formula; space group; case; method; remark; result
Al(CH3)2Cl* + CuCl* → Al(CH3)2Cl2* + Cu* reaction on η2-phase CuAl(001) (Al/Cu-terminated, b < c < a); -; -; harmonic transition-state theory on rev-vdW-DF2; this method missed its lab check on barriers; "log10 of the forward rate constant in s⁻¹ (200 °C, per site at unit coverages) 2.8; log10 of the forward rate constant in s⁻¹ (300 °C, per site at unit coverages) 4.4; log10 of the forward rate constant in s⁻¹ (400 °C, per site at unit coverages) 5.5; log10 of the backward rate constant in s⁻¹ (300 °C, per site at unit coverages) 7.2"
alpha-quartz GeO2; -; (H_{i}–N_{O}) defect complex, charge +1, C1 symmetry, local vibrational mode: the highest of 3, mainly a stretch of N-H; r2SCAN; the neighbours' giving way would lower it by roughly 1%; "anharmonic fundamental wavenumber (along this mode alone) 3076 cm-1; anharmonic first-overtone wavenumber 5966 cm-1; anharmonic fundamental wavenumber (with D in place of H) 2285 cm-1; anharmonic H/D wavenumber ratio 1.346; anharmonic change of the wavenumber (from the harmonic one) -5.4 %"
gas-phase protolysis TaH3Cp2 + PH3 → TaH2(PH2)Cp2 + H2; -; -; transition-state theory with Eckart tunneling on r²SCAN-D4//ωB97X-D3(BJ); the same calculation in ωB97M-V missed its lab check on rates; "log10 of the rate constant in cm³ molecule⁻¹ s⁻¹ (100 °C, high-pressure limit) -35.0; log10 of the rate constant in cm³ molecule⁻¹ s⁻¹ (200 °C, high-pressure limit) -30.4; log10 of the rate constant in cm³ molecule⁻¹ s⁻¹ (300 °C, high-pressure limit) -27.3; log10 of the rate constant in cm³ molecule⁻¹ s⁻¹ (400 °C, high-pressure limit) -25.1"
ZrSiO4; I41/amd; vacancy of O next to interstitial H, charge 0, spin 1/2, about Cs symmetry, nucleus: Zr with 7 O at 2.09 to 2.30 Å and 1 H at 2.36 Å, 3.76 Å from the atom with the most spin; r²SCAN on HSE06 geometries; "hardly checked against measurements for such a metal; this charge is never the stable one; much of the isotropic part may be the PAW potential's error; the isotropic part is numerically unsure by about 3 MHz; the orbital term is left out, and may be large; the isotropic part lacks core polarization; in a test radical the isotropic part was over 25% off the all-electron value"; isotropic ⁹¹Zr hyperfine coupling a 12.6 MHz
tungsten- and nitrogen-doped TiO2 anatase (1 W in place of titanium and 2 N in place of oxygen in 16 formula units); -; lowest arrangement found, stress-free, space group Pm, the ideal anatase cell's axes a ≤ b, single domain at 0 K and fixed strain; PBEsol; the same calculation in r2SCAN+rVV10 missed its lab check; "permittivity between fields of ±1 MV/cm (along b) 67.8; polarization induced by 1 MV/cm (along b, in the stiffer sense) 5.86 μC/cm²; energy density stored at 1 MV/cm (along b, in the stiffer sense) 2.90 J/cm³; polarization induced by 1 MV/cm (along b, in the softer sense) 5.96 μC/cm²; energy density stored at 1 MV/cm (along b, in the softer sense) 2.96 J/cm³"
substitutional Mg on Ni sites at the Σ3 (111)[1-10] STGB in CsCl-structured NiAl; -; 1.76 solute atoms per nm²; r2SCAN; -; "shortest Mg-Al distance 2.61 Å; shortest Mg-Ni distance 2.71 Å; Bader charge of the Mg solute 1.57 e; expansion normal to the boundary, relative to the clean one 0.07 Å"
post-reaction complex of the ligand exchange InF3 + GeH4 → InHF2 + GeH3F in the gas phase; -; singlet; PW6B95-D3(BJ)//ωB97X-D3(BJ); not checked against measurements; enthalpy at 298 K relative to the separated reactants -111.7 kJ/mol
monoclinic (P21/c) HfO2 with Sc on 12.5% of the cation sites and Mo on 6.25% of the cation sites; -; stress-free, one quasi-random Hf26Sc4Mo2O64 cell; r²SCAN+rVV10; -; "effective coordination number of Sc 6.5; mean bond length of Sc 2.143 Å; effective coordination number of Hf 6.7; mean bond length of Hf 2.121 Å; effective coordination number of Mo 5.9; mean bond length of Mo 1.954 Å"
amorphous oxide of Ga and Zn in the atomic ratio 2:1; -; "O atom (bonded to 3 Ga and 1 Zn; 3.75 Å from the defect) at interstitial H (charge -1; as a hydroxyl; nearest metals Ga at 2.5 Å, Zn at 2.5 Å, Zn at 2.5 Å, Zn at 2.6 Å and Ga at 2.7 Å)"; LAK on r²SCAN geometries; "such values missed their lab check; a learned potential made the glass; metals trap two of the electrons; includes a lasting rearrangement of the glass"; quadrupole coupling C_Q of ¹⁷O -2.29 MHz
N diffusion in the Σ9 symmetric tilt grain boundary of fcc Cu with (221) boundary plane and [1-10] tilt axis; -; -; r2SCAN; this method missed its lab check; "activation energy including any defect formation (along [1-10]) 0.27 eV; activation energy including any defect formation (along [11-4]) 1.03 eV; activation energy in the easiest direction minus the bulk's -0.81 eV; activation energy in the easiest direction minus the bulk's, plus the segregation energy -1.39 eV"
amorphous In-Ga-Zn oxide (In:Ga:Zn = 4:2:3); -; "O atom (neighbours Ga at 1.97 Å (which has 6 O), In at 2.10 Å (5 O), In at 2.11 Å (4 O); 3.18 Å from the defect) at an O vacancy with one H 3.1 Å away (charge 0; as H on metal; the missing O was bonded to 1 In, 1 Ga and 2 Zn; the metals nearest to the vacant site are Zn at 1.9 Å, In at 2.2 Å, In at 2.4 Å, Ga at 2.7 Å and Ga at 3.4 Å)"; r2SCAN; "not checked against measurements; a learned potential made the glass; it may ionize in a larger cell; this form is never the stable one in HSE06"; "isotropic ¹⁷O hyperfine coupling -66.7 MHz; principal ¹⁷O hyperfine value (smallest in size) -57.2 MHz; principal ¹⁷O hyperfine value (middle in size) -57.5 MHz; principal ¹⁷O hyperfine value (largest in size) -85.3 MHz"
amorphous oxide of In and Zn in the atomic ratio 1:1; -; "Zn atom (bonded to 4 O; 3.81 Å from the defect) at an O vacancy (charge +2; the missing O was bonded to 4 In; nearest metals In at 2.6 Å, In at 2.7 Å, In at 2.7 Å, In at 2.8 Å and Zn at 3.4 Å)"; LAK on r²SCAN geometries; "such values missed their lab check; a learned potential made the glass; includes a lasting rearrangement of the glass"; quadrupole coupling C_Q of ⁶⁷Zn -23.8 MHz